compound, space group, case, theory, remark, result
LiC, No. 71, "(010) slab, slab thickness = 4.8 Å", PBE, -, calculated VBM–CBM gap 3.65 eV
Li2CuO2, Immm, "(010) surface, 7.4 Å film", PBE, -, γ_surf 0.74 J/m^2
GeSiCSn, No. 6, "neutral Si_i, supercell of 24 atoms", r²SCAN+SOC, -, electronic density of states near the Fermi level (within about 0.4 eV) 0.203 states/eV per atom
Ga8Se5TeS2, -, 2D form, r2SCAN, doubtful, electron affinity χ 3.55 eV
Ru2PAs, No. 31, "(100) slab, slab thickness = 6.4 Å", PET-MAD-S 1.6 (machine-learned potential), -, γ_surf 1.55 J/m^2
Fe2BaPAs, No. 107, -, SevenNet-0 (machine-learned potential), -, bulk modulus K 65 GPa
Al5Nb, No. 182, "(10-10) slab, slab thickness = 13.0 Å", PBE, -, electronic density of states near the Fermi level (within about 0.2 eV) 0.476 states/eV per atom
GaIn2As2Sb, No. 44, "(010) slab, slab thickness = 12.9 Å", r2SCAN, -, valence band maximum below the vacuum level 4.75 eV